Compound, Space group, Functional, Result
orthorhombic Ba4As2O, "Cmce, No. 64", r2SCAN+rVV10, n-type DOS effective mass 0.42 m0; CB effective density of states at 300 K 6.8e+18 per cm³; energy offset of the second conduction band from the first 0.45 eV; mh* 0.62 m0; effective hole mass for density of states calculations 0.78 m0; Nv at 300 K 1.7e+19 per cm³
Li2CeBiS4, P2/m, r2SCAN meta-GGA, average Bader volume of Li 4.1 Å3; average Bader volume of Ce 19.9 Å3; average Bader volume of Bi 21.5 Å3; average Bader volume of S 31.7 Å3